Computed values

formula	space group	theory	result
Ga4NPAs2	I-42m	SOGGA11	average volume per atom 19 Å3/atom
Cu4Cd2SiGeS8	Amm2	HSE06 hybrid DFT	computed VBM–CBM gap 2.0 eV